First-principles data

formula; space group; theory; remark; K/G; longitudinal sound velocity v_L [km s⁻¹]; transverse acoustic velocity [km s⁻¹]; Debye velocity [km s⁻¹]; θ_Debye [K]; minimal lattice thermal conductivity (k_min) [W/(m K)]
triclinic C16H20Gd2O20S2; P-1, no. 2; r2SCAN+rVV10; -; 2.26; 4.26; 2.25; 2.51; 349; 1.1
orthorhombic Y5As4Se; Immm, no. 71; r2SCAN meta-GGA; metallic, and in good metals electrons carry most of the heat; 1.44; 5.34; 3.21; 3.55; 363; 0.77
monoclinic SrP2O6; P21/c, no. 14; r2SCAN meta-GGA; -; 1.96; 5.24; 2.89; 3.22; 395; 1.0
rhombohedral Bi2MgInO6; R3, no. 146; r2SCAN meta-GGA; -; 2.28; 4.81; 2.53; 2.83; 354; 0.97
hexagonal SrZnSn; P63/mmc, no. 194; r2SCAN meta-GGA; metallic, and in good metals electrons carry most of the heat; 1.40; 4.00; 2.42; 2.67; 261; 0.53
Nb6GaSb; Pm-3; r2SCAN meta-GGA; metallic, and in good metals electrons carry most of the heat; 2.89; 5.43; 2.64; 2.97; 338; 0.87
Sc2CuZn3; Pmm2; r2SCAN meta-GGA; metallic, and in good metals electrons carry most of the heat; 1.70; 5.25; 3.02; 3.35; 391; 0.96
tetragonal Ba2SeF2; I4/mmm, no. 139; r2SCAN+rVV10; -; 2.19; 3.81; 2.03; 2.26; 234; 0.53
tetragonal SrPtSn2Ge; I4mm, no. 107; r2SCAN meta-GGA; metallic, and in good metals electrons carry most of the heat; 2.33; 3.81; 1.99; 2.23; 229; 0.52
ScNbNi4Al2; P4/mmm; r2SCAN meta-GGA; metallic, and in good metals electrons carry most of the heat; 2.60; 6.11; 3.08; 3.46; 433; 1.2
Mg3Pd4Sb; R-3m; r2SCAN meta-GGA; metallic, and in good metals electrons carry most of the heat; 2.83; 4.57; 2.24; 2.52; 295; 0.78
Ba6Bi2ON; Fm-3m; r2SCAN+rVV10; metallic, and in good metals electrons carry most of the heat; 1.65; 3.44; 1.99; 2.21; 206; 0.40
tetragonal Sc2FeNiC; P4/mmm, no. 123; r2SCAN meta-GGA; metallic, and in good metals electrons carry most of the heat; 1.76; 6.63; 3.77; 4.19; 509; 1.3
monoclinic Sc6GeP2Se3; C2/m, no. 12; r2SCAN meta-GGA; metallic, and in good metals electrons carry most of the heat; 1.47; 6.21; 3.71; 4.11; 450; 1.0
rhombohedral Rb3Cr(OH)6; R-3c, no. 167; r2SCAN+U; -; 2.00; 3.75; 2.06; 2.29; 293; 0.80
orthorhombic Tm2Au; Pnma, no. 62; r2SCAN meta-GGA; metallic, and in good metals electrons carry most of the heat; 2.58; 3.09; 1.56; 1.75; 179; 0.41
monoclinic Ag2In2GeS6; Cc, no. 9; r2SCAN meta-GGA; -; 2.13; 3.63; 1.95; 2.18; 226; 0.51
cubic V6RuGa; Pm-3, no. 200; r2SCAN meta-GGA; metallic, and in good metals electrons carry most of the heat; 2.32; 6.71; 3.51; 3.92; 493; 1.4
tetragonal YRhIrSi2; I-4m2, no. 119; r2SCAN meta-GGA; metallic, and in good metals electrons carry most of the heat; 1.66; 5.95; 3.44; 3.82; 449; 1.1
cubic GaCr2Te4; Fd-3m, no. 227; r2SCAN+rVV10; metallic, and in good metals electrons carry most of the heat; 2.56; 3.73; 1.89; 2.12; 210; 0.46
monoclinic K3NaRu2O8; C2/c, no. 15; r2SCAN meta-GGA; -; 1.72; 3.97; 2.27; 2.52; 295; 0.73
Sr2AgAu3Ge4; P-4m2; r2SCAN meta-GGA; metallic, and in good metals electrons carry most of the heat; 3.30; 3.50; 1.62; 1.83; 196; 0.49
monoclinic Bi14Mo5O36; C2, no. 5; r2SCAN meta-GGA; -; 2.20; 3.85; 2.05; 2.29; 276; 0.72
rhombohedral NaCeS2; R-3m, no. 166; r2SCAN meta-GGA; -; 1.59; 4.52; 2.64; 2.93; 298; 0.64
orthorhombic La2Ga2Sn; Cmcm, no. 63; r2SCAN meta-GGA; metallic, and in good metals electrons carry most of the heat; 1.52; 4.27; 2.53; 2.80; 277; 0.57
rhombohedral Mo2Mn3Co; R-3m, no. 166; r2SCAN meta-GGA; metallic, and in good metals electrons carry most of the heat; 1.40; 6.07; 3.68; 4.06; 516; 1.4
L12 CoNi3; -; r2SCAN meta-GGA; metallic, and in good metals electrons carry most of the heat; 2.32; 6.06; 3.17; 3.54; 480; 1.4
Er2(C2O4)(HPO3)2·4H2O; P-1; r2SCAN meta-GGA; -; 1.93; 4.95; 2.74; 3.06; 421; 1.2
orthorhombic Ni2SnSb; Pmmn, no. 59; r2SCAN meta-GGA; metallic, and in good metals electrons carry most of the heat; 2.13; 4.88; 2.62; 2.93; 339; 0.85
AgMnF6; P-1; r2SCAN+U; -; 1.96; 3.57; 1.97; 2.20; 280; 0.77
triclinic Ag3Zn2Al2; P-1, no. 2; r2SCAN meta-GGA; metallic, and in good metals electrons carry most of the heat; 2.91; 4.37; 2.12; 2.38; 282; 0.76
cubic La7Bi; Fm-3m, no. 225; r2SCAN meta-GGA; metallic, and in good metals electrons carry most of the heat; 1.62; 2.85; 1.66; 1.84; 169; 0.33